DFT results

## InGaZnO4 (amorphous, quench rate = 3 K/ps), Ga atom (bonded to 4 O; 3.44 Å from the defect) at interstitial H (charge -1; as a hydroxyl; nearest metals In at 2.3 Å, Ga at 2.5 Å, In at 2.5 Å, Ga at 2.8 Å and Zn at 3.0 Å)
DFT (r2SCAN) results
remark: such values missed their lab check; a learned potential made the glass; metals trap two of the electrons, and in HSE06 such forms are almost never as stable as charge +1
⁷¹Ga QCC (C_Q): 20.4 MHz
electric-field-gradient (EFG) asymmetry η: 0.47